r2SCAN+rVV10 predicts that the etch step F(g) → F (on its neighbour Si), with the surface's Si-Si parted (the first reaction of F• near the Ge-Si back bond of (*Ge)(*Si)(*SiF)GeF) on Si0.5Ge0.5(100)-(2×1), with one F on each dimer atom (near the site: one Si atom starts bonded to Si at 2.34, Si at 2.37, Si at 2.37, Ge at 2.40 Å, 1.22 nm² cell) (remark: one random arrangement of the alloy) has a length of the new Si-F bond in the product of 1.63 Å.
r2SCAN+rVV10 gives the etch step (*Si)2(*SiCl)SiCl + F(g) → (*Si)2SiClF + *SiCl• (F• breaking the Si-Si dimer bond) on Si(100)-(2×1) passivated with one Cl per dimer atom (two per dimer) (in-plane supercell area: 1.18 nm2) a length of the new Si-F bond in the product of 1.61 Å.